formula  system  functional  remark  result
wurtzite aluminium nitride  Ni_Al defect, q = +1, S = 1, approx. C3v  PBEsol on HSE06 geometries  may be spin-contaminated  total spin-up minus spin-down population of the Al atoms 0.09 electrons; total spin-up minus spin-down population of the N atoms 0.76 electrons; total spin-up minus spin-down population of the Ni atoms 1.15 electrons
theta-aluminium oxide  V_O-V_O, charge state -1, total spin 1/2, O sites with CN = 3 (avg. O–Al 1.83 Å) and CN = 3 (avg. 1.79 Å), point group ≈ C1  r²SCAN on HSE06 geometries  -  total spin-up minus spin-down population of the Al atoms 0.71 electrons; total spin-up minus spin-down population of the O atoms 0.28 electrons